Calculated properties

crystal & theory & remark & result \\
\hline
a-Hf–Al–Y–O (23.3 at.% Hf, 6.4 at.% Al, 5.7 at.% Y and 64.7 at.% O) & r2SCAN with HSE06's shift & a learned potential made the glass & computed Tauc gap 5.55 eV; refractive index at 633 nm 2.034 \\
a-GeAsSe (atomic ratio Ge:As:Se = 45:16:39) & r2SCAN with HSE06's shift & a learned potential made the glass & refractive index at 1550 nm 3.875 \\
a-Al–Hf–Si–O–N (15.3 at.% Al, 14.5 at.% Hf, 8.4 at.% Si, 47.5 at.% O and 14.2 at.% N) & r2SCAN+rVV10 & a learned potential made the glass & density 5.922 g/cm³; Young's modulus 159 GPa; mean coordination of the cations 5.00; mean bond length 1.942 Å; formation energy -2.87 eV/atom \\
a-GeSiSbSeS (atomic ratio Ge:Si:Sb:Se:S = 40:6:14:20.4:19.6) & r2SCAN+D3 & a learned potential made the glass & formation energy -0.113 eV/atom \\
a-Si–Al–B–O–N (26 at.% Si, 9.2 at.% Al, 6.7 at.% B, 22 at.% O and 36 at.% N) & r2SCAN with HSE06's shift & a learned potential made the glass & computed Tauc gap 4.87 eV; refractive index at 633 nm 1.864 \\
a-Si–Al–Sr–O (19.3 at.% Si, 9.8 at.% Al, 8.7 at.% Sr and 62.1 at.% O) & r2SCAN & a learned potential made the glass & static dielectric constant 7.04 \\
a-Ta–Si–Ti–O (19 at.% Ta, 7.2 at.% Si, 3.9 at.% Ti and 69.8 at.% O) & r2SCAN with HSE06's shift & a learned potential made the glass & computed Tauc gap 4.51 eV; refractive index at 633 nm 1.980 \\
a-SiBCO (atomic ratio Si:B:C:O = 20:53:20:7, 2.613 g/cm3) & r2SCAN+rVV10 & a learned potential made the glass & Young's modulus 284 GPa; mean bond length 1.808 Å; formation energy -0.0538 eV/atom; pressure -3.1 GPa \\